First-principles data

F-terminated amorphous SiO2 (4.1 F nm⁻²), C atom (in C4H12HfO4; bonded to 3 H and O; C-O 1.40 Å; one of 3 alike) of reacted Hf(OMe)4 (split into C3H9HfO3 (on O) and CH3O (on Si)), coverage 0.69 per nm² by HSE06 ΔSCF on r2SCAN+rVV10 geometries (remark: not checked against measurements; one small patch, and a learned potential made the glass; the surface is metastable, as it has a lower form; other products may be lower) -> core-level C 1s binding-energy shift (relative to C bonded to 3 H and O in gaseous Hf(OMe)4) -0.06 eV